r2SCAN run on LiPdIn2 (Fm-3m) finished: mean onsite force constant of the lithium atoms = 40 N/m, mean onsite force constant of the palladium atoms = 67 N/m, mean onsite force constant of the indium atoms = 90 N/m
r2SCAN+rVV10 run on Bi2K (Fd-3m) finished: mean onsite force constant of the potassium atoms = 20 N/m, mean onsite force constant of the bismuth atoms = 45 N/m
r2SCAN run on silicon(IV) oxide (P2_1/c) finished: mean onsite force constant of the silicon atoms = 796 N/m, mean onsite force constant of the oxygen atoms = 421 N/m
r2SCAN+U run on CoSrF5 (C2/c) finished: mean onsite force constant of the strontium atoms = 134 N/m, mean onsite force constant of the cobalt atoms = 364 N/m, mean onsite force constant of the fluorine atoms = 112 N/m
r2SCAN run on Lu2CaO4 (Pnma) finished: mean onsite force constant of the calcium atoms = 107 N/m, mean onsite force constant of the lutetium atoms = 265 N/m, mean onsite force constant of the oxygen atoms = 163 N/m
r2SCAN run on Rh6CaAs4 (P-6m2) finished: mean onsite force constant of the calcium atoms = 87 N/m, mean onsite force constant of the rhodium atoms = 150 N/m, mean onsite force constant of the arsenic atoms = 177 N/m
r2SCAN+rVV10 run on HgAg2GeTe2Se2 (C2) finished: mean onsite force constant of the silver atoms = 54 N/m, mean onsite force constant of the mercury atoms = 56 N/m, mean onsite force constant of the germanium atoms = 170 N/m, mean onsite force constant of the tellurium atoms = 109 N/m, mean onsite force constant of the selenium atoms = 114 N/m
r2SCAN+rVV10 run on Ta2AuF12 (P-1) finished: mean onsite force constant of the gold atoms = 230 N/m, mean onsite force constant of the tantalum atoms = 737 N/m, mean onsite force constant of the fluorine atoms = 164 N/m
r2SCAN run on dipotassium pentafluoroaluminate (P4/mmm) finished: mean onsite force constant of the potassium atoms = 39 N/m, mean onsite force constant of the aluminum atoms = 416 N/m, mean onsite force constant of the fluorine atoms = 133 N/m
r2SCAN+rVV10 run on montroydite (HgO) (Pnma) finished: mean onsite force constant of the mercury atoms = 212 N/m, mean onsite force constant of the oxygen atoms = 165 N/m
r2SCAN run on CrCu3S4 (P-43m) finished: mean onsite force constant of the copper atoms = 88 N/m, mean onsite force constant of the chromium atoms = 307 N/m, mean onsite force constant of the sulfur atoms = 160 N/m
r2SCAN+U run on lutetium manganite (Pnma) finished: mean onsite force constant of the lutetium atoms = 219 N/m, mean onsite force constant of the manganese atoms = 338 N/m, mean onsite force constant of the oxygen atoms = 186 N/m
r2SCAN run on ZnLaF5 (C2/c) finished: mean onsite force constant of the lanthanum atoms = 232 N/m, mean onsite force constant of the zinc atoms = 178 N/m, mean onsite force constant of the fluorine atoms = 89 N/m
r2SCAN run on AlScZnO4 (Imma) finished: mean onsite force constant of the zinc atoms = 153 N/m, mean onsite force constant of the scandium atoms = 317 N/m, mean onsite force constant of the aluminum atoms = 276 N/m, mean onsite force constant of the oxygen atoms = 228 N/m
r2SCAN run on magnesium iodate (P2_1) finished: mean onsite force constant of the magnesium atoms = 147 N/m, mean onsite force constant of the iodine atoms = 634 N/m, mean onsite force constant of the oxygen atoms = 229 N/m
r2SCAN+rVV10 run on C10H8CdN6S2 (Cmce) finished: mean onsite force constant of the cadmium atoms = 123 N/m, mean onsite force constant of the carbon atoms = 811 N/m, mean onsite force constant of the nitrogen atoms = 607 N/m, mean onsite force constant of the hydrogen atoms = 231 N/m, mean onsite force constant of the sulfur atoms = 232 N/m